## 2H-WSe2, substitutional Cl impurity at the Se site paired with a substitutional N impurity at the Se site, 2H polytype, at the measured lattice, charge 0, atom: W with 1 N at 2.00 Å, 4 Se at 2.52 to 2.54 Å and 1 Cl at 2.54 Å, 2.0 Å from the defect
PBEsol ΔSCF on r2SCAN geometries results
remark: such values missed their lab check, which had only other elements
W 4f binding energy shift with respect to the pristine bulk: 0.34 eV

## 2H-WS2, substitutional Nb impurity at the W site, 2H polytype, at the measured lattice, charge -1, atom: W with 6 S at 2.40 Å, 3.2 Å from the defect
PBEsol ΔSCF on r2SCAN geometries results
remark: such values missed their lab check, which had only other elements
W 4f binding energy shift with respect to the pristine bulk: -0.50 eV